Calculated properties

At the r²SCAN+rVV10 level, SiMe2(NMe2)2 adsorbed on bare θ-TaN(0001), ending in Ta (adsorbed as the whole molecule, 1.12 per square nanometre) (remark: the surface is metastable, as it has a lower form; at best metastable, as a reacted form is lower in r2SCAN+rVV10) shows a shortest adsorbate–surface Si–Ta distance of 2.81 Å, a shortest adsorbate–surface C–Ta distance of 2.67 Å, a shortest adsorbate–surface N–Ta distance of 2.24 Å, a shortest adsorbate–surface H–Ta distance of 2.12 Å, a largest change in Si–N bond distance upon adsorption of 0.280 Å and a largest change in Si–C bond distance upon adsorption of 0.052 Å.
According to vdW-DF2, Ta(110) with adsorbed SiH4 and no other surface species or termination layer (coverage 0.81 per nm², reacted: split into SiH (on Ta) and 3 × H (on Ta), 3 Si-H bonds opened) has a shortest adsorbate–surface Si–Ta distance of 2.59 Å.